Simulation summary

1. Co2Fe7Lu3 (space group R-3m, no. 166): r²SCAN shear modulus 69 GPa, Young's modulus 174 GPa
2. Er2PdSi3 (space group P6/mmm, no. 191): r²SCAN shear modulus 70 GPa, Young's modulus 174 GPa
3. Li2C2O2N8·4H2O (space group P-1, no. 2): r2SCAN+D4 shear modulus 11 GPa, Young's modulus 30 GPa
4. NaAg7Cr8Zr8S32 (space group Fmm2): r²SCAN shear modulus 25 GPa, Young's modulus 68 GPa
5. SrPd6Ga4 (space group P-6m2): r²SCAN shear modulus 47 GPa, Young's modulus 125 GPa
6. Ba2Hf7O16 (space group R-3, no. 148): r2SCAN+rVV10 shear modulus 92 GPa, Young's modulus 240 GPa
7. B5Lu3O12 (space group Pmna, no. 53): r²SCAN shear modulus 124 GPa, Young's modulus 310 GPa
8. AlN32Zr31 (space group Pm-3m, no. 221): r²SCAN shear modulus 159 GPa, Young's modulus 397 GPa
9. Ca2NF (space group R-3m): r²SCAN shear modulus 48 GPa, Young's modulus 120 GPa
10. SbSc5Se4 (space group R-3m, no. 166): r²SCAN shear modulus 46 GPa, Young's modulus 117 GPa
11. Ni3Sn (space group P6_3/mmc, no. 194): GGA-PBEsol shear modulus 75 GPa, Young's modulus 200 GPa
12. AlCdMg14 (space group P-6m2, no. 187): r²SCAN shear modulus 23 GPa, Young's modulus 59 GPa